{"formula": "Ce2HfN3", "sg": "P-3m1", "xc": "r²SCAN", "bulk modulus [GPa]": 169}
{"formula": "W₆GaSi", "sg": "Pmma", "xc": "r²SCAN", "bulk modulus [GPa]": 274}
{"formula": "CuSi17As3", "sg": "Pm", "xc": "r²SCAN", "bulk modulus [GPa]": 71}
{"formula": "Li₇BiTe₂", "sg": "Immm", "xc": "r2SCAN+rVV10", "bulk modulus [GPa]": 28}
{"formula": "IrSn3", "sg": "Cmce", "xc": "r²SCAN", "bulk modulus [GPa]": 99}
{"formula": "Sr₂Ga₃Ge", "sg": "Fmmm", "xc": "r²SCAN", "bulk modulus [GPa]": 51}
{"formula": "Mg₉Be", "sg": "Pmmn", "xc": "r²SCAN", "bulk modulus [GPa]": 43}
{"formula": "LiCaYMoO₆", "sg": "Pc", "xc": "r²SCAN", "bulk modulus [GPa]": 115}
{"formula": "NiTc₂O₈", "sg": "P2₁3", "xc": "r2SCAN+U", "bulk modulus [GPa]": 48}
{"formula": "KZr₂S₃", "sg": "P-3m1", "xc": "r²SCAN", "bulk modulus [GPa]": 75}
{"formula": "CrTiO₅", "sg": "Pnma", "xc": "r²SCAN", "bulk modulus [GPa]": 41}
{"formula": "BiZrTe₂", "sg": "P2₁/m", "xc": "r2SCAN+rVV10", "bulk modulus [GPa]": 30}